Relaxed structures from a DFT study of interstitial C in Ga3AlP4 (P-43m)

They can include metastable forms and reference structures, such as a clean host or a free molecule. Learned potentials proposed many of the starting structures, and made any amorphous part.

A periodic cell (Al6CGa18P24, charge +2), relaxed in r2SCAN with forces of up to 0.11 eV/Å left:
49
Lattice="-5.4595 -5.4595 5.4595 -5.4595 5.4595 5.4595 -5.4595 0 -10.9189" pbc="T T T"
P -6.808 1.326 -6.903
P -9.615 -1.407 -6.759
Ga -8.023 -2.678 -5.572
Al -5.444 -0.001 -5.515
Ga -8.012 2.675 -5.413
P -9.32 -4.283 -4.299
P -6.789 -1.351 -4.118
P -9.516 1.38 -4.147
Ga -10.887 -2.868 -2.889
Ga -8.173 -0.006 -2.757
Ga -2.875 -0.015 -2.79
Ga -13.503 0.076 -2.776
Ga -10.823 2.772 -2.784
Ga -5.427 2.701 -2.703
P -9.541 -1.445 -1.482
P -6.81 -4.066 -1.359
P -12.15 1.38 -1.41
P -6.836 1.367 -1.374
P -9.503 4.12 -1.398
P -4.161 -1.351 -1.331
P -14.826 -1.195 -1.17
Al -10.833 -0.041 -0.058
Ga -8.196 -2.722 -0.02
C -15.352 -0.001 -0.001
Al -0.873 0.004 0.004
Ga -8.182 2.717 0.004
Al -5.513 0.041 0.051
P -9.604 -4.075 1.305
P -12.166 -1.384 1.348
P -9.544 1.357 1.349
P -6.853 -1.364 1.38
P -6.878 4.112 1.407
P -1.614 -1.494 1.51
P -4.195 1.457 1.474
Ga -5.497 -2.73 2.749
Ga -8.198 0.015 2.74
Ga -10.914 2.723 2.713
Ga -13.47 -0.083 2.761
Ga -2.882 0.026 2.805
Ga -5.53 2.873 2.893
P -7.11 -3.953 3.991
P -9.622 -1.303 4.101
P -6.868 1.387 4.15
Ga -8.347 -2.641 5.509
Al -10.984 -0.005 5.494
Al -5.485 0.02 5.478
Ga -8.341 2.653 5.474
P -6.822 -1.404 6.805
P -9.625 1.298 6.899

A periodic cell (Al6CGa18P24, charge +4), relaxed in r2SCAN with forces of up to 0.25 eV/Å left:
49
Lattice="-5.4595 -5.4595 5.4595 -5.4595 5.4595 5.4595 -5.4595 0 -10.9189" pbc="T T T"
P -6.436 -0.928 -9.687
Ga -8.132 0.105 -8.168
P -9.472 -1.281 -6.834
P -6.787 1.404 -6.799
Ga -8.198 -2.699 -5.492
Al -5.499 -0.01 -5.419
Al -10.853 0.057 -5.431
Ga -8.176 2.743 -5.417
C -11.072 -4.878 -4.895
P -9.653 -4.12 -4.124
P -6.871 -1.374 -4.059
P -12.23 -1.332 -4.104
P -9.521 1.405 -4.064
Ga -3.009 -0.165 -2.909
Ga -13.595 0.036 -2.743
Ga -8.184 0.03 -2.689
Ga -10.793 2.819 -2.712
Ga -10.953 -2.623 -2.636
P -4.202 -1.409 -1.381
P -12.268 1.444 -1.412
P -6.868 -4.106 -1.349
P -9.517 -1.34 -1.326
P -6.82 1.382 -1.317
P -9.519 4.128 -1.265
Ga -8.18 -2.73 0.026
Al -5.542 -0.067 0.023
Al -10.928 0.04 -0.018
Ga -8.186 2.7 0.06
P -4 1.234 1.217
P -9.607 -4.029 1.386
P -12.29 -1.32 1.367
P -9.557 1.354 1.382
P -6.825 -1.436 1.473
P -6.753 4.105 1.471
Ga -5.223 2.548 2.597
Ga -8.209 0.003 2.734
Ga -10.998 2.65 2.686
Ga -10.95 -2.677 2.791
Ga -5.342 -2.7 2.831
Ga -13.683 -0.04 2.762
P -9.526 -1.354 4.138
P -6.746 1.398 4.065
Al -6.302 4.38 4.223
P -6.449 -4.163 4.536
Ga -8.315 2.627 5.301
Ga -8.178 -2.669 5.525
Al -10.908 0.039 5.477
P -9.517 1.399 6.86
P -9.465 -1.459 9.43

A periodic cell (Al6CGa18P24), relaxed in r2SCAN with forces of up to 0.26 eV/Å left:
49
Lattice="-5.4595 -5.4595 5.4595 -5.4595 5.4595 5.4595 -5.4595 0 -10.9189" pbc="T T T"
P -6.764 1.377 -6.908
Ga -8.195 2.637 -5.566
Ga -8.172 -2.574 -5.495
Al -5.371 0.078 -5.508
Al -10.761 -5.365 -5.295
P -6.767 -1.239 -4.135
P -9.563 1.364 -4.121
P -12.238 4.12 -4.087
P -9.355 -3.811 -3.9
C -8.219 -4.344 -2.685
Ga -10.964 -2.562 -2.739
Ga -5.412 -2.567 -2.726
Ga -8.184 0.033 -2.734
Ga -2.614 0.05 -2.685
Ga -11.009 2.616 -2.741
Ga -5.372 2.632 -2.731
P -7.011 -3.806 -1.545
P -12.408 1.369 -1.358
P -15.021 -1.323 -1.336
P -4.037 -1.254 -1.344
P -9.598 -1.238 -1.328
P -6.806 1.366 -1.348
P -9.677 3.837 -1.252
Ga -8.195 -2.566 0.041
Al -10.993 0.084 0.034
Al -5.43 0.055 0.037
Ga -8.178 2.635 0.093
P -12.168 -1.602 1.236
P -6.817 4.135 1.329
P -9.43 -4.087 1.353
P -6.819 -1.263 1.416
P -9.607 1.379 1.445
P -4.066 1.431 1.377
Ga -5.459 -2.659 2.731
Ga -13.664 -0.764 2.719
Ga -2.696 0.031 2.688
Ga -5.458 2.788 2.726
Ga -8.22 0.033 2.776
P -9.602 -1.336 4.089
P -4.094 -1.273 4.051
P -6.848 1.433 4.079
P -6.72 -4.034 4.185
Al -11.074 0.103 5.3
Al -5.485 0.055 5.418
Ga -8.195 -2.665 5.46
Ga -8.181 2.795 5.454
P -9.655 1.431 6.735
P -6.88 -1.249 6.798
Ga -8.305 0.051 8.14

A periodic cell (Al6CGa18P24, atomic moments summing to 1 μB), relaxed in r2SCAN with forces of up to 0.17 eV/Å left:
49
Lattice="-5.4595 -5.4595 5.4595 -5.4595 5.4595 5.4595 -5.4595 0 -10.9189" pbc="T T T"
P -6.734 1.43 -6.919
Al -5.416 0.075 -5.489
Ga -8.164 2.708 -5.492
Ga -8.268 -2.442 -5.408
P -9.414 -4.831 -4.204
C -9.61 -3.152 -4.117
P -6.777 -1.226 -4.085
P -9.564 1.393 -4.089
Ga -10.893 -2.474 -2.78
Ga -5.479 -2.682 -2.749
Ga -2.7 0.012 -2.715
Ga -8.183 0.066 -2.705
Ga -10.966 2.708 -2.69
Ga -5.392 2.68 -2.711
P -6.846 -4.063 -1.381
P -4.11 -1.344 -1.372
P -9.559 -1.24 -1.304
P -12.405 1.446 -1.257
P -6.815 1.398 -1.336
P -9.57 4.027 -1.291
Ga -8.204 -2.68 -0.005
Al -5.466 0.006 -0.008
Al -10.979 0.065 0.047
Ga -8.202 2.696 0.066
P -4.081 1.375 1.304
P -9.493 -4.088 1.364
P -12.199 -1.464 1.371
P -6.837 -1.335 1.368
P -9.586 1.373 1.413
P -6.83 4.1 1.363
Ga -5.463 -2.678 2.736
Ga -8.211 0.008 2.743
Ga -2.702 0.075 2.682
Ga -5.466 2.687 2.659
Ga -13.488 -0.247 2.886
P -4.125 -1.217 4.027
P -4.106 4.011 4.017
P -6.802 -4.063 4.123
P -9.562 -1.347 4.105
P -6.861 1.404 4.07
Al -5.594 5.23 5.333
Al -5.495 0.076 5.445
Ga -8.182 -2.675 5.475
Al -10.951 0.02 5.456
Ga -8.262 2.707 5.452
P -6.9 -1.217 6.824
P -9.62 1.384 6.835
P -6.903 4.026 6.835
Ga -8.258 0.077 8.236

A periodic cell (Al6CGa18P24, charge -2), relaxed in r2SCAN with forces of up to 0.25 eV/Å left:
49
Lattice="-5.4595 -5.4595 5.4595 -5.4595 5.4595 5.4595 -5.4595 0 -10.9189" pbc="T T T"
P -6.84 1.285 -6.92
Ga -8.211 -2.68 -5.477
Al -5.419 -0.008 -5.523
Ga -8.256 2.52 -5.501
Al -10.888 -5.397 -5.446
P -9.648 -3.926 -4.08
P -6.817 -1.315 -4.125
P -9.644 1.289 -4.098
P -4.018 1.277 -4.104
Ga -10.896 2.798 -2.786
Ga -5.468 -2.682 -2.734
Ga -11.004 -2.618 -2.688
Ga -8.229 -0.024 -2.719
Ga -2.671 -0.034 -2.742
Ga -13.662 0.06 -2.714
Ga -5.449 2.522 -2.707
P -9.465 4.16 -1.47
P -4.09 -1.329 -1.354
P -12.293 1.498 -1.441
P -6.857 -3.931 -1.29
P -14.98 -1.352 -1.323
P -9.665 -1.239 -1.294
P -6.851 1.301 -1.311
Ga -8.275 -2.624 0.042
Al -5.486 -0.014 0.035
Ga -8.147 2.805 -0.035
Al -11.046 0.217 0.098
P -11.987 -1.928 1.028
P -9.51 1.503 1.342
P -6.751 4.11 1.345
P -6.863 -1.327 1.408
C -12.333 -0.273 1.389
P -4.108 1.366 1.354
Ga -5.5 -2.711 2.727
Ga -2.722 -0.041 2.651
Ga -8.245 0.056 2.704
Ga -13.616 0.248 2.68
Ga -5.421 2.752 2.743
P -9.628 -1.352 4.036
P -6.833 -4.079 4.101
P -4.129 -1.329 4.062
P -6.844 1.386 4.072
Ga -8.254 -2.705 5.425
Al -5.53 -0.016 5.444
Al -10.946 0.066 5.415
Ga -8.193 2.737 5.438
P -6.805 4.107 6.742
P -6.92 -1.331 6.808
P -9.58 1.401 6.815

A periodic cell (Al6CGa18P24, charge -1, atomic moments summing to 0.5 μB), relaxed in r2SCAN with forces of up to 0.27 eV/Å left:
49
Lattice="-5.4595 -5.4595 5.4595 -5.4595 5.4595 5.4595 -5.4595 0 -10.9189" pbc="T T T"
P -6.845 1.296 -6.913
Ga -8.218 -2.671 -5.481
Al -5.426 -0.006 -5.521
Ga -8.282 2.535 -5.519
Al -10.911 -5.4 -5.448
P -9.644 -3.939 -4.09
P -6.815 -1.326 -4.128
P -9.633 1.302 -4.094
P -4.031 1.29 -4.104
Ga -10.905 2.786 -2.777
Ga -5.462 -2.673 -2.727
Ga -10.993 -2.626 -2.684
Ga -8.211 -0.016 -2.731
Ga -2.683 -0.028 -2.737
Ga -5.423 2.546 -2.681
P -9.475 4.147 -1.464
P -4.093 -1.324 -1.351
P -12.308 1.484 -1.433
P -6.849 -3.947 -1.302
P -14.998 -1.344 -1.332
P -9.64 -1.24 -1.312
P -6.848 1.321 -1.324
Ga -8.27 -2.636 0.032
Al -5.483 -0.005 0.033
Ga -8.153 2.799 -0.032
Al -11.014 0.222 0.072
P -11.946 -1.959 0.985
P -6.859 -1.331 1.395
C -12.326 -0.301 1.388
P -4.113 1.377 1.358
P -9.51 1.494 1.357
P -6.771 4.114 1.35
Ga -5.497 -2.709 2.727
Ga -2.738 -0.032 2.658
Ga -8.225 0.051 2.706
Ga -13.637 0.244 2.69
Ga -5.442 2.755 2.742
P -9.611 -1.343 4.049
P -6.838 -4.075 4.095
P -4.134 -1.326 4.063
P -6.847 1.388 4.082
Ga -8.242 -2.704 5.437
Al -5.526 -0.01 5.445
Al -10.945 0.06 5.429
Ga -8.202 2.742 5.445
P -6.906 -1.334 6.812
P -9.58 1.396 6.818
P -6.816 4.107 6.762
Ga -8.206 0.05 8.194

A periodic cell (Al6CGa18P24, charge +1, atomic moments summing to 0.5 μB), relaxed in r2SCAN with forces of up to 0.35 eV/Å left:
49
Lattice="-5.4595 -5.4595 5.4595 -5.4595 5.4595 5.4595 -5.4595 0 -10.9189" pbc="T T T"
P -6.792 -1.343 -9.551
P -6.769 1.381 -6.902
Ga -8.202 2.652 -5.56
Ga -8.146 -2.553 -5.506
Al -5.387 0.093 -5.494
Al -10.788 -5.392 -5.32
P -6.786 -1.218 -4.132
P -9.566 1.377 -4.117
P -9.379 -3.811 -3.916
Ga -5.407 -2.539 -2.769
C -8.197 -4.35 -2.718
Ga -10.967 -2.539 -2.696
Ga -2.62 0.04 -2.685
Ga -8.188 0.063 -2.731
Ga -11.015 2.636 -2.746
Ga -5.364 2.641 -2.719
P -6.993 -3.81 -1.543
P -12.405 1.37 -1.361
P -15.021 -1.327 -1.341
P -4.055 -1.267 -1.346
P -9.589 -1.218 -1.328
P -6.806 1.375 -1.346
P -9.683 3.865 -1.242
Ga -8.226 -2.552 0.044
Al -10.988 0.096 0.03
Al -5.435 0.052 0.036
Ga -8.171 2.649 0.095
P -12.158 -1.585 1.24
P -6.817 4.132 1.337
P -9.432 -4.088 1.357
P -6.82 -1.283 1.403
P -9.604 1.381 1.44
P -4.071 1.422 1.381
Ga -5.458 -2.679 2.728
Ga -13.657 -0.801 2.726
Ga -2.701 0.028 2.69
Ga -5.459 2.779 2.728
Ga -8.216 0.029 2.771
P -9.585 -1.342 4.091
P -4.097 -1.285 4.057
P -6.844 1.422 4.078
P -6.731 -4.04 4.18
Al -11.05 0.07 5.319
Al -5.479 0.054 5.423
Ga -8.185 2.781 5.445
Ga -8.191 -2.678 5.471
P -9.643 1.419 6.736
P -6.86 -1.265 6.802
Ga -8.297 0.038 8.141

A periodic cell (Al6CGa18P24, charge +3, atomic moments summing to 0.5 μB), relaxed in r2SCAN with forces of up to 0.18 eV/Å left:
49
Lattice="-5.4595 -5.4595 5.4595 -5.4595 5.4595 5.4595 -5.4595 0 -10.9189" pbc="T T T"
P -6.532 -0.945 -9.614
Ga -8.172 0.104 -8.14
P -9.493 -1.296 -6.819
P -6.772 1.387 -6.789
Ga -8.226 -2.741 -5.483
Al -10.873 0.043 -5.44
Al -5.476 -0.023 -5.405
Ga -8.15 2.718 -5.413
C -11.141 -4.92 -4.946
P -9.702 -4.132 -4.136
P -6.879 -1.39 -4.073
P -12.229 -1.345 -4.102
P -9.531 1.396 -4.072
Ga -2.883 -0.138 -2.803
Ga -13.572 0.053 -2.776
Ga -10.913 -2.674 -2.672
Ga -8.192 0.012 -2.696
Ga -10.803 2.821 -2.723
Ga -5.482 2.758 -2.685
P -6.88 -4.101 -1.377
P -4.185 -1.41 -1.381
P -12.267 1.444 -1.414
P -9.535 -1.348 -1.329
P -6.821 1.365 -1.329
P -9.516 4.123 -1.283
Ga -8.19 -2.734 0.021
Al -5.525 -0.073 0.014
Al -10.919 0.04 -0.022
Ga -8.177 2.71 0.041
P -4.046 1.253 1.254
P -9.561 -4.064 1.415
P -12.28 -1.328 1.362
P -9.552 1.361 1.377
P -6.754 4.11 1.418
P -6.829 -1.435 1.46
Ga -5.33 2.57 2.586
Ga -13.702 -0.034 2.718
Ga -8.207 0 2.736
Ga -10.984 2.667 2.69
Ga -5.356 -2.711 2.825
P -9.551 -1.346 4.125
P -6.769 1.385 4.072
Al -6.073 4.519 4.399
P -6.55 -4.097 4.525
Ga -8.235 2.718 5.338
Ga -8.231 -2.651 5.539
Al -10.91 0.062 5.454
P -9.501 1.424 6.843
P -9.391 -1.519 9.366

A periodic cell (Al6CGa18P24, charge +2), relaxed in r2SCAN with forces of up to 0.21 eV/Å left:
49
Lattice="-5.4595 -5.4595 5.4595 -5.4595 5.4595 5.4595 -5.4595 0 -10.9189" pbc="T T T"
Ga -8.116 -0.082 -8.16
P -9.572 -1.335 -6.793
P -6.871 1.381 -6.816
Ga -8.34 2.758 -5.575
Ga -8.206 -2.666 -5.413
Al -10.943 -0.066 -5.355
Al -5.487 0.035 -5.433
P -9.574 -4.023 -4.056
P -6.838 -1.312 -4.066
P -9.588 1.393 -4.101
P -12.19 4.097 -4.096
P -12.374 -1.351 -4.003
Ga -5.477 -2.71 -2.76
Ga -5.6 2.759 -2.769
Ga -10.969 -2.705 -2.681
Ga -8.224 0.04 -2.72
Ga -10.848 2.757 -2.67
Ga -2.84 0.235 -2.638
P -6.872 -4.029 -1.384
P -4.076 -1.355 -1.434
P -9.608 -1.311 -1.373
P -6.856 1.391 -1.341
P -12.294 1.458 -1.324
P -9.497 4.129 -1.263
Al -5.504 -0.067 -0.081
Ga -8.241 -2.67 -0.032
Al -10.962 0.033 -0.006
Ga -8.101 2.754 0.137
P -3.985 1.15 1.244
P -9.612 -3.999 1.345
P -12.412 -1.326 1.29
P -6.877 -1.34 1.353
P -9.576 1.377 1.375
P -6.687 4.35 1.578
Ga -5.495 -2.631 2.742
Ga -8.336 -0.087 2.717
Ga -13.688 0.028 2.742
Ga -5.503 1.876 2.735
C -5.494 3.814 2.749
P -6.889 -3.927 4.135
P -9.719 -1.36 4.115
P -7.006 1.143 4.234
Al -10.887 0.203 5.422
Ga -8.151 2.842 5.434
Al -5.56 -5.254 5.521
Ga -8.295 -2.613 5.499
P -9.562 1.534 6.807
Ga -8.153 0.236 8.121
P -9.76 -1.109 9.374

A periodic cell (Al6CGa18P24, charge +2), relaxed in r2SCAN with forces of up to 0.20 eV/Å left:
49
Lattice="-5.4595 -5.4595 5.4595 -5.4595 5.4595 5.4595 -5.4595 0 -10.9189" pbc="T T T"
P -6.801 -1.343 -9.506
Ga -8.2 -0.03 -8.127
P -9.56 -1.41 -6.814
P -6.834 1.366 -6.829
Al -5.469 0.004 -5.487
Ga -8.183 2.71 -5.465
Ga -8.175 -2.749 -5.43
P -9.635 1.349 -4.175
P -9.52 -4.099 -4.067
P -12.266 -1.395 -4.104
P -6.846 -1.32 -4.111
P -4.099 1.331 -4.112
Ga -8.294 -0.024 -2.764
Ga -10.907 -2.75 -2.721
Ga -13.523 -0.022 -2.677
Ga -2.721 0.047 -2.719
Ga -5.552 2.583 -2.741
Ga -10.909 2.701 -2.723
Ga -5.519 -2.547 -2.649
P -9.558 4.112 -1.392
P -9.55 -1.395 -1.334
P -14.968 -1.325 -1.331
P -4.11 -1.251 -1.323
P -6.943 1.311 -1.342
P -12.184 1.354 -1.267
Ga -8.19 -2.859 -0.092
Ga -8.11 2.888 -0.055
Al -16.343 -0.001 0.047
Al -5.52 0.05 0.048
Al -10.796 -0.018 0.132
P -6.674 -1.642 1.253
P -6.79 4.212 1.34
P -12.253 -1.409 1.374
P -4.139 1.322 1.465
P -9.374 1.569 1.564
Ga -8.174 -0.896 2.749
Ga -13.615 -0.035 2.694
C -8.19 1.037 2.738
Ga -5.381 2.915 2.661
Ga -5.343 -2.878 2.76
P -6.997 1.567 3.903
P -12.214 1.322 4.015
P -6.794 -4.134 4.132
P -9.678 -1.65 4.232
Al -5.564 -0.021 5.342
Al -10.83 0.049 5.425
Ga -8.247 2.893 5.533
Ga -8.161 -2.864 5.576
P -9.411 1.311 6.818

A periodic cell (Al6CGa18P24, charge +1, atomic moments summing to 0.5 μB), relaxed in r2SCAN with forces of up to 0.32 eV/Å left:
49
Lattice="-5.4595 -5.4595 5.4595 -5.4595 5.4595 5.4595 -5.4595 0 -10.9189" pbc="T T T"
P -6.853 1.327 -6.844
P -9.541 4.068 -6.806
Al -5.465 0.016 -5.463
Ga -8.28 2.603 -5.466
Ga -8.257 -2.583 -5.418
P -9.516 -4.121 -4.16
P -12.294 -1.37 -4.06
P -6.869 -1.265 -4.065
P -9.681 1.334 -4.079
P -4.09 1.325 -4.065
Ga -10.945 -2.846 -2.807
Ga -10.892 2.863 -2.769
Ga -5.527 -2.6 -2.675
Ga -2.719 0.001 -2.684
Ga -8.264 0.05 -2.705
Ga -13.526 0.017 -2.573
Ga -5.465 2.599 -2.624
P -9.416 -1.629 -1.485
P -9.524 4.194 -1.405
P -4.109 -1.337 -1.323
P -6.897 1.328 -1.283
P -12.152 1.615 -1.2
Ga -8.1 -2.875 0.016
Al -5.495 -0.013 0.043
C -10.965 1.064 -0.009
Ga -8.159 2.868 -0.039
Al -10.845 -0.817 0.051
P -9.768 1.61 1.179
P -1.39 -1.338 1.329
P -6.859 -1.397 1.359
P -4.126 1.377 1.357
P -6.807 4.134 1.394
P -12.399 -1.626 1.49
Ga -8.354 -0.008 2.582
Ga -13.583 0.046 2.688
Ga -2.769 0 2.698
Ga -5.472 2.727 2.729
Ga -5.475 -2.734 2.75
P -6.942 1.357 4.003
P -6.818 -4.086 4.121
P -9.573 -1.385 4.085
P -4.151 -1.313 4.082
P -12.177 1.313 4.091
Al -5.576 0.002 5.419
Al -5.449 5.443 5.435
Ga -8.198 -2.724 5.47
Al -10.835 -0.012 5.517
Ga -8.209 2.72 5.461
P -9.479 1.358 6.921

A periodic cell (Al6CGa18P24, charge +1, atomic moments summing to 0.5 μB), relaxed in r2SCAN with forces of up to 0.46 eV/Å left:
49
Lattice="-5.4595 -5.4595 5.4595 -5.4595 5.4595 5.4595 -5.4595 0 -10.9189" pbc="T T T"
P -6.812 -1.326 -9.533
P -6.832 1.386 -6.796
Ga -8.217 -2.693 -5.492
Al -5.478 -0.078 -5.533
Al -10.927 -5.433 -5.445
Ga -8.063 2.778 -5.312
P -3.968 1.137 -4.198
P -9.602 -4.015 -4.115
P -6.848 -1.364 -4.109
P -9.536 1.371 -4.085
Ga -11.032 -2.71 -2.777
Ga -10.905 2.743 -2.759
Ga -5.47 -2.682 -2.724
Ga -8.292 -0.104 -2.741
Ga -2.637 -0.113 -2.716
Ga -5.448 1.91 -2.676
P -9.684 -1.373 -1.352
P -12.304 1.421 -1.402
P -9.516 4.1 -1.427
P -6.871 -3.974 -1.328
P -4.085 -1.368 -1.34
P -14.935 -1.342 -1.275
P -6.97 1.12 -1.217
Ga -8.262 -2.65 0.032
Al -10.893 0.158 -0.04
Ga -8.14 2.81 -0.021
Al -5.458 -0.097 0.099
P -9.532 1.486 1.337
P -6.882 -1.372 1.442
P -4.107 1.378 1.35
P -6.716 4.074 1.362
P -12.149 -1.091 1.529
C -10.967 -1.633 2.725
Ga -2.736 0.033 2.735
Ga -8.149 0.161 2.691
Ga -5.49 -2.722 2.771
Ga -13.717 0.174 2.77
Ga -5.37 2.744 2.785
P -9.75 -1.1 3.903
P -6.855 -4.099 4.091
P -4.124 -1.326 4.084
P -6.804 1.434 4.119
Ga -8.337 -2.706 5.313
Al -5.471 0.029 5.454
Al -10.976 0.149 5.504
Ga -8.177 2.762 5.502
P -6.931 -1.341 6.734
P -9.559 1.417 6.861
Ga -8.203 0.018 8.189

A periodic cell (Al6CGa18P24, atomic moments summing to 1 μB), relaxed in r2SCAN with forces of up to 0.18 eV/Å left:
49
Lattice="-5.4595 -5.4595 5.4595 -5.4595 5.4595 5.4595 -5.4595 0 -10.9189" pbc="T T T"
P -6.844 1.325 -6.807
Ga -8.206 -2.758 -5.45
Al -10.901 -0.028 -5.468
Ga -8.24 2.687 -5.489
Al -10.907 5.401 -5.459
Al -5.484 0.003 -5.399
P -9.592 -4.113 -4.086
P -6.854 -1.394 -4.071
P -9.576 1.342 -4.082
P -12.18 -1.385 -4.009
P -4.175 1.417 -3.994
Ga -10.892 -2.773 -2.65
Ga -5.508 -2.753 -2.683
Ga -8.256 -0.066 -2.711
Ga -2.796 0.001 -2.693
Ga -10.936 2.721 -2.71
Ga -5.712 2.723 -2.695
P -12.303 1.353 -1.364
P -6.94 -4.059 -1.344
P -9.596 -1.386 -1.298
P -4.116 -1.393 -1.349
P -6.944 1.282 -1.325
P -9.592 4.094 -1.328
Al -10.979 -0.031 0.028
Al -5.457 -0.004 -0.025
Ga -8.265 2.692 0.036
Ga -8.253 -2.72 0.069
P -12.403 -1.38 1.324
P -6.77 -1.396 1.339
P -4.086 1.367 1.348
P -9.611 1.319 1.415
P -6.932 4.072 1.415
Ga -7.979 0.126 2.624
Ga -5.418 -2.795 2.689
Ga -13.7 -0.009 2.739
Ga -2.738 -0.028 2.724
Ga -5.421 2.798 2.694
P -6.77 -4.167 4.073
C -10.548 -1.427 4.071
P -4.096 -1.406 4.077
P -6.713 1.432 4.081
P -8.898 -1.152 4.336
Al -11.137 -0.099 5.385
Ga -8.201 2.678 5.441
Ga -7.95 -2.863 5.599
P -9.592 1.25 6.729
P -6.845 4.055 6.816
Ga -8.182 -0.014 8.162
P -9.53 -1.364 9.53

A periodic cell (Al6CGa18P24), relaxed in r2SCAN with forces of up to 0.43 eV/Å left:
49
Lattice="-5.4595 -5.4595 5.4595 -5.4595 5.4595 5.4595 -5.4595 0 -10.9189" pbc="T T T"
P -6.838 1.319 -6.807
Ga -8.219 -2.763 -5.461
Ga -8.203 2.673 -5.46
Al -10.851 5.35 -5.46
Al -5.49 0.011 -5.382
P -9.592 -4.119 -4.09
P -12.226 -1.415 -4.099
P -6.884 -1.381 -4.08
P -9.583 1.34 -4.076
P -4.196 1.412 -3.947
Ga -10.931 -2.774 -2.686
Ga -5.55 -2.717 -2.674
Ga -8.29 -0.08 -2.704
Ga -2.772 -0.043 -2.741
Ga -10.936 2.717 -2.697
Ga -5.705 2.689 -2.558
P -14.928 -1.386 -1.398
P -12.312 1.343 -1.367
P -7.019 -3.972 -1.335
P -9.663 -1.377 -1.299
P -4.123 -1.386 -1.348
P -6.986 1.235 -1.282
P -9.599 4.09 -1.305
Al -5.486 -0.031 0.017
Ga -8.334 -2.68 0.111
Al -11.008 -0.025 0.061
Ga -8.277 2.682 0.052
P -4.059 1.336 1.319
P -6.869 4.081 1.328
P -12.38 -1.395 1.401
P -6.842 -1.384 1.415
P -9.643 1.342 1.451
Ga -5.36 2.818 2.641
Ga -5.409 -2.801 2.673
Ga -2.732 -0.034 2.728
Ga -8.009 0.21 2.703
Ga -13.714 0.001 2.766
P -6.671 -4.292 4.004
C -10.477 -1.306 4.017
P -4.103 -1.408 4.07
P -6.671 1.498 4.067
P -8.845 -1.205 4.436
Al -11.129 0.023 5.286
Al -5.447 -0.017 5.431
Ga -8.18 2.706 5.436
Ga -7.906 -3.022 5.457
P -9.578 1.273 6.693
P -6.827 4.061 6.826
Ga -8.173 -0.021 8.121

A periodic cell (Al6CGa18P24, charge -1, atomic moments summing to 0.5 μB), relaxed in r2SCAN with forces of up to 0.25 eV/Å left:
49
Lattice="-5.4595 -5.4595 5.4595 -5.4595 5.4595 5.4595 -5.4595 0 -10.9189" pbc="T T T"
P -6.824 1.392 -6.838
P -9.55 -1.263 -6.738
P -9.556 4.058 -6.725
Al -5.452 0.03 -5.486
Ga -8.195 -2.68 -5.432
Al -10.935 0.091 -5.416
Ga -8.188 2.705 -5.411
P -9.596 -4.066 -4.114
P -12.31 -1.294 -4.059
P -6.81 -1.319 -4.099
P -9.556 1.392 -4.032
Ga -5.433 -2.686 -2.751
Ga -2.663 0.088 -2.833
Ga -10.919 -2.677 -2.728
Ga -8.17 0.027 -2.71
Ga -10.937 2.773 -2.711
Ga -13.589 -0.019 -2.52
P -6.86 -4.053 -1.457
P -4.051 -1.228 -1.503
P -9.541 -1.322 -1.354
P -6.806 1.385 -1.355
P -9.546 4.115 -1.366
P -12.234 1.416 -1.27
Ga -8.155 -2.705 -0.035
Al -10.886 0.026 0.049
Al -5.408 0.018 -0.026
Al -0.058 -0.006 0.028
Ga -8.16 2.763 0.021
P -6.753 4.188 1.245
P -9.541 -4.046 1.298
P -6.754 -1.374 1.346
P -12.284 -1.353 1.374
P -1.433 -1.393 1.36
P -9.509 1.382 1.377
P -4.099 1.402 1.369
Ga -10.901 -2.734 2.707
Ga -13.685 0.031 2.697
Ga -8.117 0.004 2.714
Ga -2.745 0.025 2.724
Ga -5.434 2.823 2.67
Ga -5.498 -2.646 2.922
P -9.524 -1.374 4.027
P -6.732 1.415 4.007
P -6.888 -4.049 4.176
Ga -8.181 2.784 5.232
Al -10.8 0.148 5.291
Ga -8.227 -2.678 5.498
C -9.493 1.508 5.751
P -9.883 1.052 7.401

A periodic cell (Al6CGa18P24, charge -1, atomic moments summing to 0.5 μB), relaxed in r2SCAN with forces of up to 0.43 eV/Å left:
49
Lattice="-5.4595 -5.4595 5.4595 -5.4595 5.4595 5.4595 -5.4595 0 -10.9189" pbc="T T T"
P -9.487 -1.367 -6.868
P -6.816 1.3 -6.849
Ga -8.143 -2.758 -5.485
Al -5.419 -0.04 -5.475
Al -10.883 -0.105 -5.431
Ga -8.134 2.642 -5.42
Al -10.869 5.446 -5.391
P -9.512 -4.089 -4.058
P -12.279 -1.485 -4.082
P -6.757 -1.43 -4.101
P -9.508 1.266 -4.074
P -12.197 4.004 -4.083
Ga -10.876 -2.757 -2.677
Ga -13.602 -0.067 -2.724
Ga -8.099 -0.051 -2.717
Ga -2.802 0.038 -2.72
Ga -10.845 2.663 -2.711
Ga -5.428 2.71 -2.684
P -4.042 -1.479 -1.4
P -12.224 1.3 -1.357
P -9.479 -1.406 -1.346
P -6.709 1.26 -1.333
P -9.485 4.033 -1.345
P -14.927 -1.337 -1.227
Ga -8.076 -2.752 0.013
Al -10.857 -0.063 0.015
Al -5.167 -0.028 0.037
Ga -8.077 2.658 0.027
C -3.66 0.904 1.026
P -4.929 2.15 1.176
P -9.556 -4.059 1.346
P -12.245 -1.408 1.387
P -6.684 -1.368 1.358
P -9.478 1.286 1.363
P -6.915 4.18 1.432
Ga -2.729 0.01 2.552
Ga -5.394 -2.772 2.735
Ga -8.117 -0.077 2.741
Ga -13.615 -0.034 2.74
Ga -10.86 2.632 2.709
Ga -5.661 2.971 3.096
P -6.724 -4.181 4.047
P -9.438 -1.469 4.138
P -12.205 1.285 4.111
P -6.823 1.282 4.199
Ga -8.108 -3.01 5.496
Al -10.851 -0.116 5.498
Ga -8.162 2.666 5.504
P -9.517 1.297 6.851
